Calculated properties

1. CuZn2InS4 (Pmn21): r²SCAN volume per atom 20.4 Å3/atom
2. α-MgPd₃, (114) surface: RPBE (remark: on (114), next to Mg and Pd) dissociation barrier of adsorbed O₂ (RPBE) 0.15 eV, RPBE energy of the O₂ dissociation transition state relative to the gas-phase molecule and clean surface -0.62 eV, RPBE dissociative adsorption energy of O₂ (adjacent fragments) -2.15 eV